According to rev-vdW-DF2, an ordered monolayer of the sulfonic acid C6H6O3S (R-SO3H → RSO3* + H*, R = phenyl, H* on a surface anion) on bare tetragonal SrTiO3(001), SrO-ended (4.95 molecules per nm², 3 per cell) (remark: not checked against measurements; includes a rearrangement of the surface) has an energy change per molecule on reaction of the gas with the uncoated surface (negative if energy is released) of -2.66 eV and a monolayer formation energy per unit area from the uncoated surface and the gas (negative if favourable) of -13.2 eV/nm². According to DFT-r2SCAN, a Bi-for-Ti substitution in anatase (titanium dioxide) (net spin 1 μB at charge 0 and 0 μB at charge -1) (remark: one charge is never the lowest (negative U); the host also self-traps holes; such barriers missed their lab check, and real ones can be far lower) has a nonradiative hole capture barrier in the Marcus approximation, charge state -1 before capture of 0.27 eV. At the r²SCAN ΔSCF on r²SCAN+rVV10 geometries level, a surface Ga atom (bonded to 3 O, and to N of the adsorbate; 1.3 Å below the adsorbate-free surface's top heavy atom) beside the adsorbed product of the step O-Sn(NMe2)3* + H2O → O-Sn(NMe2)2(OH)* + HNMe2 (earlier: Sn(NMe2)4 binds at O-H and loses NMe2 as HNMe2) on amorphous InGaZnO₄ surface at a coverage of 6.9 OH per nm² (coverage 0.86 per nm²) (remark: its lab check passed, but had no case like this; one small patch, and a learned potential made the glass; the surface is metastable, as it has a lower form; its calibration, in a metal, may not carry over; the product may have lower forms) shows a Ga 2p3/2 core ionization energy (relative to the vacuum level of the surface with no adsorbate, calibrated using one experimental peak) of 1122.03 eV. According to r²SCAN+rVV10, GaEt3 adsorbed on bare In0.5Ga0.5As(110) (coverage 0.69 per nm², intact) (remark: the alloy is an ordered stand-in) has a shortest bond from adsorbate Ga to surface As of 2.60 angstrom and a largest Δd(Ga-C) on adsorption of 0.077 angstrom. According to HSE06 ΔSCF on r²SCAN+rVV10 geometries, a C atom (in C2H5S; bonded to 3 H and C) of reacted EtSH (split into C2H5S (on Zr) and H (on O)) on bare monoclinic ZrO2(001) (coverage 0.93 per nm²) (remark: its lab check passed, but had no case like this; the surface is metastable, as it has a lower form; other products may be lower) has a C 1s core ionization energy (relative to the vacuum level of the surface with no adsorbate, calibrated using one experimental peak) of 289.96 eV. At the rev-vdW-DF2 level, formation of cyclo[CCCH₂CHCCHCH₂CH]* and H* from cyclo[CCHCH₂CHCCHCH₂CH]* on the Pt(111) facet shows a length of the breaking C-H bond in the transition state of 1.51 angstrom, a magnitude of the imaginary frequency at the transition state in the rigid-slab approximation of 858 1/cm, a net QTAIM charge on the adsorbate in the transition state of -0.05 e and a zero-point vibrational energy correction to the forward reaction barrier of -0.14 eV. According to LAK on r²SCAN geometries, crystalline AlSb (F-43m) containing 6.25 Si_Al impurities per hundred Al sites (1.1×10²¹ cm⁻³) (periodic array of neutral dopants, at the undoped r2SCAN+rVV10 lattice, no spin-orbit coupling) (remark: not checked against measurements; its carriers are neither clearly free nor bound) has a VBM energy of the doped crystal relative to the pristine VBM, after alignment at the host cores of -0.050 eV, a remaining spectral weight at the top of the valence band of 99 %, a projection of the VBM state onto Si of 0.8 % and an energy of the minority-spin valence band edge relative to the majority-spin edge of 0.013 eV. According to DFT-HSE06, the B_Si–H complex near the Si(001)/Si₄O₅N₂ interface (7.7 Å into the Si from interface 1) (remark: one site in one model; one charge is only metastable; the passivant doesn't stay bonded at the defect; this method missed its lab check) has a defect level (-1/-2) above EV of silicon of 1.38 eV. According to r²SCAN+rVV10, (Zn, Ti) co-doped layered hexagonal Al₀.₇₅Sc₀.₂₅N with 8.33% Zn and 8.33% Ti on the cation sites, layers held flat (stress-free, one quasi-random Al28Sc12Ti4Zn4N48 cell) (remark: not checked against measurements) has a relative energy with respect to the wurtzite phase of 73.7 meV per formula unit. At the DFT-HSE06 level, a B-for-Si substitution neighboring a N antisite on the O site in sinoite (disilicon dinitride oxide) (charge +1, spin 1/2, about C1 symmetry, nucleus: Si with 4 N at 1.66 to 1.77 Å, 1.75 Å from the atom with the most spin) shows a ∫(ρ↑ − ρ↓) dV over the atom's Voronoi cell of 0.004 electrons, a s-projected spin magnetization within the atom's PAW sphere of -0.003 electrons, a spin-up minus spin-down p occupation in the atom's PAW sphere of -0.008 electrons and an atomic d spin population ρd (PAW sphere) of 0.007 electrons. According to RPBE, one Cu adatom at the triangular-microfaceted B step of the Ti(0001) surface (remark: the same calculation in r2SCAN+rVV10 missed its lab check on barriers) has an energy barrier for adatom hops across the upper terrace of 0.041 eV, an activation energy for adatom hopping along the foot of the step of 0.249 eV, a step-descent barrier by hopping, from the upper step edge of 0.702 eV, an additional step-edge barrier for hopping down, taken as descent saddle energy minus terrace saddle energy of 0.619 eV, a step-descent barrier by exchange, from the upper step edge of 0.387 eV and a step-edge (Ehrlich–Schwoebel) barrier for interlayer exchange, descent saddle minus terrace saddle of 0.304 eV. At the PBEsol ΔSCF on r²SCAN+rVV10 geometries level, an N atom (in C8H21N2Si; bonded to 2 C and Si; one of 2 alike) of reacted SiH2(NEt2)2 (split into C8H21N2Si (on O) and H (on Mo)) on Mo(110), with half a layer of O in threefold hollows (2×1) (coverage 0.55 per nm²) (remark: its lab check passed, but had no case like this; other products may be lower) shows a N 1s core-level binding energy relative to EF (calibrated against one experimental peak) of 398.23 eV.